formula, space group, case, theory, remark, smallest-magnitude principal value of the ¹³⁹La hyperfine tensor [MHz], intermediate-magnitude principal value of the ¹³⁹La hyperfine tensor [MHz], ¹³⁹La A-tensor principal component (largest in magnitude) [MHz]
hexagonal La2O3, "P-3m1, #164", "point defect Co_La, charge -1, spin 3/2, about C3v symmetry, nucleus: La with 7 O at 2.33 to 2.81 Å, 3.3 Å from the atom with the most spin, mean of 3 alike", HSE, hardly checked against measurements for such a metal; the isotropic part lacks core polarization, -0.13, -0.28, 0.60